DFT results

| crystal | space group | system | lab value | method | remark | result |
|---|---|---|---|---|---|---|
| EuAu4Ge2 | Cmmm | - | - | r2SCAN meta-GGA | - | formation energy -0.4 eV/atom |
| KO₆RuSrTi | F-43m, #216 | - | - | r2SCAN+rVV10 | - | crystal density 5.25 g/cm3; energy of cohesion 5.65 eV/atom |
| Rh₃ScZn₄ | Cmcm, #63 | - | - | r2SCAN meta-GGA | - | net magnetization 0.0 Bohr magnetons per atom |
| AlMgN₃Si | P2₁, #4 | - | - | PBEsol, at 300 K with vibrations | - | finite-temperature volume V at 300 K (DFT-PBEsol, vibrations included) 10.70 Å3/atom |
| KLiMn2O4 | C2/m | - | - | r2SCAN+U+rVV10 | - | average volume per atom 12 Å3/atom |
| AgO (argentic oxide) | P4₂/mmc, #131 | ISPIN = 1 | AgO (P21/c): formation enthalpy -12.15 kJ/mol (298 K) | DFT (PBE) | - | formation energy -0.1 eV/atom |
| CrMn₇O₁₂ | C2/c, #15 | - | - | r2SCAN+U | the magnetic order is undecided | largest local moment 3.43 μB; saturation magnetisation μ_0M_s 1.72 T; energy gain of the FM state over the most stable alternative spin configuration 1 meV per magnetic atom |
| spinel dicobalt titanate | Fd-3m, #227 | double counting: following, kelvin: 600 | - | PBEsol+DMFT at 600 K, paramagnetic | - | max. long-lived local moment m_z (DMFT, PM phase) 2.9 μB; largest instantaneous local magnetic moment along one axis from DMFT 2.88 μB |